Calculated properties

formula & space group & case & functional & remark & result \\
\hline
CuLaBaTe$_3$ & No. 62 & - & a photodiode's simulation (drift-diffusion, with HSE06's gap and AMSET on r2SCAN's bands) & - & photodiode 3 dB bandwidth 1.03 GHz; bandwidth-efficiency product (BEP) 1.03 GHz; saturation photocurrent density 57.4 A/cm²; QE (λ = 355 nm) 100 % \\
AlInSeS$_2$ & No. 9 & wavelength: 193, thickness: 2000, diameter: 80, bias: 5, gap: HSE06, bands: semilocal, electron mobility: 200 & a photodiode's simulation (drift-diffusion from r2SCAN and HSE06, with an input set by hand) & with an input set by hand & photodiode 3 dB bandwidth 7.90 GHz; QE (λ = 193 nm) 100 %; bandwidth-efficiency product (BEP) 7.90 GHz; saturation photocurrent density 487.3 A/cm² \\